Simulation summary

N on O's site with added H near the interface of amorphous Al2O3 on amorphous InGaZnO4 (2.7 Å into the amorphous Al2O3 from interface 1) was studied in DFT-r2SCAN (remark: one site in one model; the passivant doesn't stay bonded at the defect; its depth differs with its charge; this method missed its lab check), where its O-H bond length (charge state +5) equals 0.973 Å, its harmonic O-H stretch wavenumber (charge state +5) equals 3616 cm-1, its anharmonic O-H stretch wavenumber (charge state +5) equals 3413 cm-1, its harmonic O-D stretch wavenumber (charge state +5) equals 2633 cm-1 and its anharmonic O-D stretch wavenumber (charge state +5) equals 2525 cm-1.
Silicon on the hafnium site paired with interstitial oxygen (Si_Hf–O_i) in Hf1 O4 Zr1 (space group Pc, no. 7) (polar orthorhombic phase, Hf and Zr in alternate (001) planes, charge -1, spin 1/2, about C1 symmetry, nucleus: Hf with 7 O at 2.04 to 2.22 Å, 3.42 Å from the atom with the most spin) was studied in r²SCAN on HSE06 geometries (remark: this charge is never the stable one; the isotropic part lacks core polarization), where its isotropic ¹⁷⁷Hf hyperfine coupling a equals -10.4 MHz and its axial ¹⁷⁷Hf hyperfine coupling b (A∥ = a + 2b) equals 1.19 MHz.
gaseous MgCp(tBu) (name: (tert-butyl)(cyclopentadienyl)magnesium) was studied in ωB97M-V//ωB97X-D3(BJ), where its change in the cation's energy on relaxing from the neutral's geometry equals -0.74 eV.
Within RPBE//rev-vdW-DF2, the reaction PtF6* → PtF5* + F* on Pt(111) (remark: this method puts whole depositions too far uphill) is found to have a reaction energy (each species adsorbed separately) of 0.00 eV.
the conversion of adsorbed CH3CH2OH to adsorbed CH3CHOH plus adsorbed hydrogen on Ru(0001) covered beforehand by 1.3 COD per nm² (1.59 nm² cell, cod: 1,5-cyclooctadiene) was studied in r²SCAN+rVV10//rev-vdW-DF2 (remark: the same calculation in rev-vdW-DF2 missed its lab check on clean surfaces' barriers; any barrier to entering the layer is left out), where its energy of the transition state relative to the gas-phase reactant equals -0.04 eV.
Within HSE06-D3(BJ)//r²SCAN+rVV10, the reaction O-Zr(C5H5)(NMe2)2* + H2O → O-Zr(C5H5)(NMe2)(OH)* + HNMe2 (co-reactant's ligand exchange; following O-H* + ZrCp(NMe2)3 → O-Zr(C5H5)(NMe2)2* + HNMe2; the grafted Zr is bonded to two O of the surface) on amorphous InGaZnO4 with 6.9 OH groups per square nanometer (1.16 nm² surface cell) (remark: r2SCAN+rVV10 missed its lab check on barriers; a higher saddle may lie on the way; a lower path may exist; one patch of a glass that a learned potential made; the saddle may be that of another motion) is found to have an activation barrier (from the adsorbed state) of 0.79 eV, a transition-state energy (relative to the separated reactants) of -0.13 eV and a reverse barrier (from the adsorbed products) of 0.92 eV.
An H atom (neighbours Ga at 1.52 Å (which has 3 O); nearest O at 2.44 and 2.44 Å) at interstitial H (charge -1; as H on metal; nearest metals Ga at 1.5 Å, Ga at 2.6 Å, Ga at 2.7 Å, In at 2.8 Å and Ga at 3.1 Å) in a-In-Ga-O (cation ratio In:Ga = 1:5) was studied in HSE06 on r²SCAN geometries (remark: such values missed their lab check, which had only other elements; a learned potential made the glass; usually not the lowest form at this charge; includes a lasting rearrangement of the glass), where its quadrupole coupling C_Q of ²H equals 0.090 MHz and its field-gradient asymmetry η equals 0.08.
The reaction N2H4 → NHNH2* + H* (dissociative adsorption) on bare RuO2(110) surface (1.18 nm² surface cell) was studied in r²SCAN+rVV10 (remark: not checked against measurements; r2SCAN+rVV10's magnetism here may be an artefact), where its adsorption energy before reaction (negative if bound) equals -2.57 eV and its reaction energy (from the separated reactants to the product) equals -2.52 eV.